{"formula": "Hf-substituted beta-Ga₂O₃ (C2/m, Ga-site fraction 1.67%, dopant concentration 6.3×10²⁰ cm⁻³)", "case": "ordered neutral dopants, site CN = 6 (O neighbors), undoped-host lattice (r2SCAN), w/o SOC", "xc": "LAK on r2SCAN geometries", "remark": "the same calculation in HSE06 missed its lab check", "optical effective mass along a of the undoped host in the rigid-band approximation at the same electron concentration [m_e]": 0.400, "b-axis optical effective mass of the pure host with the Fermi level rigidly shifted to give the same electron density [m_e]": 0.393, "optical effective mass perpendicular to the ab plane of the undoped host in the rigid-band approximation at the same electron concentration [m_e]": 0.386}